wurtzite Al0.75Sc0.25N with Hf on 6.25% of the cation sites and compensating vacancies on 2.08% of the cation sites, (0001) film at -3% biaxial strain, one quasi-random Al32Sc12Hf3N48 cell / DFT (r2SCAN) (remark: the same calculation in HSE06 missed its lab check) / calculated band-gap energy (counting any defect levels) 2.70 eV
rutile TiO2 with 2 Zr for Ti in 8 formula units, one quasi-random cell, stress-free, space group P1 / DD-PBE0 on r2SCAN+rVV10 geometries (remark: not checked against measurements) / calculated band-gap energy 3.48 eV
monoclinic (P21/c) ZrO2 with Y on 6.25% of the cation sites and compensating vacancies on 1.56% of the O sites, clamped to the polar phase's (001) plane at +1% biaxial strain, in its own lowest orientation, one quasi-random Zr30Y2O63 cell / DFT (LDA) (remark: not checked against measurements) / calculated band-gap energy (counting any defect levels) 3.59 eV
wurtzite-type AlN containing Zr at 6.25% of cation sites and charge-balancing cation vacancies at 2.08% of cation sites, (0001) film, εxx = εyy = -2%, single SQS cell (Al44Zr3N48) / r2SCAN+rVV10 (remark: the same calculation in HSE06 missed its lab check) / calculated band-gap energy (counting any defect levels) 2.84 eV
tetragonal (P42/nmc) phase of Hf0.5Zr0.5O2 doped with Pb on 3.12% of cation sites, with 1.56% of the O sites vacant for charge compensation, zero stress, one Zr16Hf15PbO63 special quasirandom structure (SQS) / r2SCAN+rVV10 (remark: not checked against measurements) / calculated band-gap energy (counting any defect levels) 3.63 eV
La/Ta-substituted TiO2 with the α-PbO2 crystal structure (1 Ti-site La and 1 Ti-site Ta per 16 f.u.), space group P1, fully optimized lattice, most stable atomic arrangement found / HSE06 on r2SCAN+rVV10 geometries (remark: not checked against measurements; the α-PbO2-type cell is partly reconstructed; the α-PbO2-type cell's phonons weren't tested) / calculated band-gap energy 4.25 eV
stack of 5 WS2 monolayers arranged as AbA BaB AcA BaB AbA, site order: bottom to top, uppercase = anion / HSE06 on r2SCAN+rVV10 geometries (remark: not checked against measurements) / calculated band-gap energy 1.70 eV
wurtzite Al0.75Sc0.25N with Gd on 8.33% of the cation sites, stress-free, one quasi-random Al32Sc12Gd4N48 cell / hybrid DFT (HSE06) (remark: this method missed its lab check; 4f levels left out) / calculated band-gap energy (counting any defect levels) 4.41 eV